Computed values

AuRhS2 (R-3m) was studied in optB88-vdW, where its formation energy per atom equals -0.56 eV/atom.
Within PET-MAD-S 1.6 (machine-learned potential), InPtRh₂ (I4/mmm, #139) is found to have a formation energy per atom of -0.25 eV/atom.